DFT results

When V$_{6}$RuIr in Amm2 is calculated with r²SCAN, the resistivity–mean free path product along the worst axis is 11.9 ×10⁻¹⁶ Ω m².

We ran r²SCAN+rVV10 on recoil-free γ-ray resonance absorption by antimony-121 in PrPdSb$_{2}$ in P4/nmm and found that its site-averaged isomer shift δ$_{IS}$ (rel. to InSb) is -0.09 mm/s.